According to GW (G₀W₀@PBE), YN in F-43m has a calculated bandgap energy of 2.58 eV. Measurements on YN (Fm-3m) find a band gap of 1.5 eV.

According to PBEsol, AgMo in Cmmm (+3% uniaxial deformation along [100]) has a calculated bandgap energy of 0.00 eV.